DFT (PBE) gives Ni3AuSn2 [P-3m1] a density of 11.03 g/cm³, a mean distance to the nearest neighbour of 2.626 Å, a lattice constant a of 4.389 Å, a lattice constant c of 5.509 Å and a mean distance from the Sn site to its 14 nearest neighbours of 2.914 Å.

DFT (LDA) gives Ta2HfN3 [P-6] a density of 14.13 g/cm³, a mean distance to the nearest neighbour of 2.075 Å, a lattice constant a of 5.211 Å, a lattice constant c of 2.910 Å and a mean distance from the Hf site to its 6 nearest neighbours of 2.197 Å.

DFT (PBEsol) predicts that YRu2P2 [I4/mmm] has a density of 7.688 g/cm³, a mean distance to the nearest neighbour of 2.478 Å, a lattice constant a of 4.008 Å, a lattice constant c of 9.494 Å and a mean distance from the Ru site to its 4 nearest neighbours of 2.330 Å.

DFT (PBE) predicts that GaYO3 [R-3c] has a density of 6.055 g/cm³, a mean distance to the nearest neighbour of 2.037 Å, a lattice constant a of 5.486 Å, a lattice constant c of 13.05 Å and a mean distance from the Y site to its 3 nearest neighbours of 2.217 Å.

DFT (LDA) predicts that PtNi [R-3m] has a density of 16.53 g/cm³, a mean distance to the nearest neighbour of 2.580 Å, a lattice constant a of 2.666 Å, a lattice constant c of 12.43 Å and a mean distance from the Pt site to its 12 nearest neighbours of 2.623 Å.

DFT (r2SCAN) gives ZrW2N3 [Immm] a density of 12.78 g/cm³, a mean distance to the nearest neighbour of 2.164 Å, a lattice constant a of 3.335 Å, a lattice constant b of 4.399 Å, a lattice constant c of 8.874 Å and a mean distance from the W site to its 6 nearest neighbours of 2.195 Å.

DFT (PBEsol) gives Fe2PtPd3Ni2 [Amm2] a density of 11.87 g/cm³, a mean distance to the nearest neighbour of 2.573 Å, a lattice constant a of 3.672 Å, a lattice constant b of 7.522 Å, a lattice constant c of 7.534 Å and a mean distance from the Pt site to its 12 nearest neighbours of 2.673 Å.

DFT (r2SCAN) predicts that Zr2HfGeO8 [Cm] has a density of 5.641 g/cm³, a mean distance to the nearest neighbour of 1.925 Å, a lattice constant a of 12.75 Å, a lattice constant b of 3.921 Å, a lattice constant c of 6.901 Å and a β of the conventional cell of 106.5 °.

rVV10 predicts that ordered Sn0.625Ge0.375O [P4mm] (P4mm ordering, 50% unlike pairs) has a density of 5.634 g/cm³, a mean distance to the nearest neighbour of 2.189 Å, a lattice constant a of 3.804 Å and a lattice constant c of 19.14 Å.

DFT (PBEsol) predicts that Sr2ZrNbO6 [P4/mmm] has a density of 5.589 g/cm³, a mean distance to the nearest neighbour of 2.192 Å, a lattice constant a of 4.072 Å, a lattice constant c of 8.161 Å and a mean distance from the Nb site to its 6 nearest neighbours of 2.024 Å.

DFT (PBE) gives TiMo2 [P-3m1] a density of 8.375 g/cm³, a mean distance to the nearest neighbour of 2.706 Å, a lattice constant a of 4.429 Å, a lattice constant c of 2.798 Å and a mean distance from the Ti site to its 8 nearest neighbours of 2.754 Å.

DFT (PBEsol) gives Pt3CoNi8 [Pmmm] a density of 13.21 g/cm³, a mean distance to the nearest neighbour of 2.538 Å, a lattice constant a of 3.598 Å, a lattice constant b of 3.599 Å, a lattice constant c of 10.81 Å and a mean distance from the Pt site to its 12 nearest neighbours of 2.546 Å.

DFT (PBE) gives Zr2RuN3 [P-3m1] a density of 8.029 g/cm³, a mean distance to the nearest neighbour of 2.220 Å, a lattice constant a of 3.292 Å, a lattice constant c of 7.175 Å and a mean distance from the Ru site to its 6 nearest neighbours of 2.154 Å.

DFT (PBEsol) gives ZrNi4Zn [F-43m] (uniaxial strain ε = -1.6% along [001]) a density of 8.752 g/cm³, a mean distance to the nearest neighbour of 2.467 Å, a shortest distance from Zr to its first shell of neighbours of 2.743 Å, a longest distance from Zr to its first shell of neighbours of 2.889 Å and a mean transverse strain of 0.612 %.

PBE+D3(BJ) gives ordered SnSSe0.5Te0.5 [P3m1] a density of 5.574 g/cm³, a mean distance to the nearest neighbour of 2.705 Å, a lattice constant a of 3.793 Å, a lattice constant c of 12.15 Å and a mean distance from the Sn site to its 6 nearest neighbours of 2.724 Å.

DFT (PBE) gives ordered Ba0.5Sr0.5NbO3 [P4/mmm] a density of 6.145 g/cm³, a mean distance to the nearest neighbour of 2.212 Å, a lattice constant a of 5.791 Å, a lattice constant c of 4.083 Å and a mean distance from the Nb site to its 6 nearest neighbours of 2.046 Å.